Computed values

wurtzite AlN [P63mc], Be on Al's site next to Si on Al's site, charge +1, spin 1/2, about Cs symmetry, nucleus: Al with 4 N at 1.87 to 1.90 Å, 1.89 Å from the atom with the most spin, mean of 2 alike
functional: PBEsol on HSE06 geometries
²⁷Al nuclear quadrupole coupling constant (NQCC): 4.65 MHz
net spin within the atom's Voronoi cell: 0.000 electrons